{"formula": "bcc Ta", "xc": "LAK", "remark": "doubtful: it includes the strain energy of another functional's geometry", "energy relative to the Cccm structure [meV/atom]": -61.29}